Computed values

* orthorhombic indium tin oxide (In2SnO5) (Cmcm), iron on the tin site (FeSn): r²SCAN with HSE06 band edges (remark: further charges may be stable) number of unpaired electrons in the +1 charge state 3, number of unpaired electrons in the 0 charge state 4, number of unpaired electrons in the -1 charge state 5
* monoclinic calcium acid pyrophosphate (C2/c), vacancy on the hydrogen sublattice (VH): r²SCAN with HSE06 band edges (remark: further charges may be stable) acceptor ionization energy (1−/0) 1.83 eV, transition level ε(1−/0) measured down from the CBM 5.87 eV
* hexagonal barium zinc germanide (BaZnGe) (P63/mmc), (10-11) surface plane, Ba-terminated, with Zn beneath: r2SCAN workfunction 2.10 eV
* trigonal Hf2N2S (P-3m1), native nitrogen interstitial (N_i): r²SCAN with HSE06 band edges transition level ε(0/1+) measured from the VBM 0.17 eV, donor ionization energy (0/1+) 1.59 eV, acceptor ionization energy (1−/0) 0.37 eV, transition level ε(1−/0) measured down from the CBM 1.40 eV, transition level ε(3−/1−) measured from the VBM 1.66 eV, transition level ε(3−/1−) measured down from the CBM 0.11 eV